First-principles data

1. CuAu-ordered copper aluminium diselenide (P-4m2, tetragonal), -1.6% uniaxial deformation along [110]: vdW-DF-cx computed band gap 1.09 eV; vs lab value: unstrained CuAlSe2 (chalcopyrite, I-42d): band gap 2.71 eV
2. Al3Ga2Ti (P-4m2, tetragonal): HSE06 computed band gap 0.00 eV
3. F6HSiTl (P1, triclinic): r²SCAN computed band gap 6.06 eV
4. Cu2RuW (Amm2, orthorhombic): HSE06 computed band gap 0.00 eV
5. AgGeLaMgSi (C2221, orthorhombic): HISS+SOC computed band gap 0.00 eV
6. Mg3Sc2O6 (R3m): GAM computed band gap 2.52 eV
7. Al3As3Ga4N4 (R3m, rhombohedral): HSE06 computed band gap 0.00 eV
8. Mg4Pb2SSe5 (C2/m, monoclinic): PBE0+SOC computed band gap 1.86 eV
9. CSiSn6 (P3m1, trigonal), -0.75% equibiaxial strain in (0001): HSE06 computed band gap 0.00 eV
10. S2SeSn5Te2 (C2/m, monoclinic): HSE06 computed band gap 0.00 eV
11. Ba2O2SeTeZn2 (P3m1, trigonal): HSE06 computed band gap 1.94 eV
12. Ta4Ti (R-3m, rhombohedral), -3.6% equibiaxial strain in (0001): HSE06 computed band gap 0.00 eV
13. MgSe3TeZn3 (Amm2, orthorhombic): DD-r²SCANH computed band gap 2.65 eV
14. Br5I3Mg2V2 (Cm, monoclinic): LDA (remark: not the ground state) computed band gap 0.73 eV
15. SrC2-II (C2/c): HSE06 computed band gap 3.47 eV
16. chalcopyrite cadmium germanium arsenide (I-42d, tetragonal), [001], [110] shear strain component = +2.4%: optB88-vdW computed band gap 0.00 eV; vs lab value: unstrained CdGeAs2 (chalcopyrite, I-42d): band gap 0.53 eV (298 K)
17. C3Ta4Zr2 (P31m, trigonal): r²SCAN+SOC computed band gap 0.00 eV
18. BaCu2HfS4 (I222, orthorhombic), uniaxially strained by +2.4% along [100], zero transverse strain: WC computed band gap 1.39 eV
19. AgLa2NaTe4 (P2/m, monoclinic): evGW@r²SCAN computed band gap 2.10 eV
20. HgMoRu (I4mm, tetragonal), at the lattice parameters of MoRuAu: HSE06 computed band gap 0.00 eV
21. cubic aluminum arsenide, -1.5% equibiaxial strain in (001): HSE06 computed band gap 1.99 eV; vs lab value: unstrained AlAs (F-43m): band gap 2.16 eV (298 K)
22. N2TaTi (Pmmn, orthorhombic), at the lattice parameters of TiMoN2: OFR2 computed band gap 0.00 eV
23. Ga2LaTi2 (I4/mmm, tetragonal), at the lattice parameters of LaSc2Ga2: r²SCAN computed band gap 0.00 eV
24. BrCl3Fr6H2 (Cm, monoclinic), (100) in-plane biaxial strain of +3%, no out-of-plane cell relaxation: r²SCAN computed band gap 2.94 eV